Computed values

According to DFT (r2SCAN), LaScNi2Ga2 (P-3m1) (using the LaScNi2Sn2 cell parameters) has a ⟨dNN⟩ (Ga site, 10-fold coordination) of 2.933 Å.

At the r²SCAN+rVV10 level, GaBr2I (C2/m) shows a ⟨dNN⟩ (Ga site, 10-fold coordination) of 3.418 Å.